{"compound": "p-OSG (SiCOH) with 2 CH3 per 3 Si (cell composition Si27C18O45H54)", "system": "reaction Si-O + H2 → Si-H + H-O of one molecule with one Si-O bond, at one 1.62 Å bond picked as typical, with the attacked Si bonded to 3 O and 1 C, and the leaving O to 2 Si at an angle of 139° to the bond", "method": "r2SCAN on r2SCAN+rVV10 geometries", "remark": "not checked against measurements; the glass is a bond-switching model", "energy of the molecule beside the bond before it reacts (relative to the free gas and the empty glass) [eV]": -0.03}
{"compound": "amorphous hydrogenated silicon carbonitride (a-SiCN:H) containing 39 at.% hydrogen (Si36N22C28H54 model)", "system": "reaction Si-H + NH3 → Si-NH2 + H2 of one molecule with one Si-H bond, at one 1.49 Å bond picked as typical, with the attacked Si bonded to 2 H and 2 C, and the leaving H to 1 Si", "method": "PBE0-D3(BJ) on r2SCAN+rVV10 geometries", "remark": "not checked against measurements; the glass is a bond-switching model; includes a lasting rearrangement of the glass", "energy of the molecule beside the bond before it reacts (relative to the free gas and the empty glass) [eV]": -0.25}